LDA run on Sn3PO4F3 (P1, triclinic), nitrogen on the oxygen site (1-fold site), 1/12 substitution finished: net spin moment of the cell = 1 μB, largest spin moment on one atom = 0.452 μB
r²SCAN run on half-Heusler NiMnSb, neutral antimony antisite on the nickel site, supercell of 24 atoms (remark: doubtful: two programs disagree under PBEsol) finished: net spin moment of the cell = 35.01 μB
PBEsol run on Ga5AlN4P2 (R3, rhombohedral), neutral nitrogen interstitial, supercell of 24 atoms finished: net spin moment of the cell = 1 μB, largest spin moment on one atom = 0.312 μB
r²SCAN+rVV10 run on Li2MnBr4 (Cmmm, orthorhombic), zinc on the lithium site, 1/8 substitution finished: net spin moment of the cell = 19 μB, largest spin moment on one atom = 4.585 μB
r²SCAN run on AgBi3O4Br2 (Amm2), Sn substituting for Bi (site 2 of 3), 1 in 9 finished: net spin moment of the cell = 1 μB, largest spin moment on one atom = 0.178 μB
HSE06 run on chalcopyrite CuAlTe2, hafnium on the copper site, 1/10 substitution finished: net spin moment of the cell = 3 μB, largest spin moment on one atom = 1.099 μB
LDA run on KSnF3 (R-3, rhombohedral), oxygen on the fluorine site, x_O = 8.33% finished: net spin moment of the cell = 1 μB, largest spin moment on one atom = 0.253 μB
r²SCAN+D3(BJ) run on Li2TeCl6 (P-31m), neutral Cl vacancy, 27-atom cell finished: net spin moment of the cell = 1 μB, largest spin moment on one atom = 0.365 μB
optPBE-vdW run on Li2MgCdBi2 (P-4m2, tetragonal), silver on the magnesium site, 1/4 substitution (remark: doubtful) finished: net spin moment of the cell = 0.142 μB, largest spin moment on one atom = 0.012 μB
PBEsol+SOC run on SrRuOsO6 (P312, trigonal), sulfur on the oxygen site, x_S = 16.7% finished: net spin moment of the cell = 0.000 μB, largest spin moment on one atom = 0.000 μB
N12 run on Ba3Fe3Si2TaO14 (P321, trigonal), neutral oxygen monovacancy (site 1 of 3), supercell of 46 atoms (remark: not the ground state) finished: net spin moment of the cell = 30 μB, largest spin moment on one atom = 3.798 μB
TM run on Ba5Bi2O2 (P4/mmm), Sn substituting for Bi (12-fold site), 1 in 8 (remark: doubtful) finished: net spin moment of the cell = 0.012 μB, largest spin moment on one atom = 0.000 μB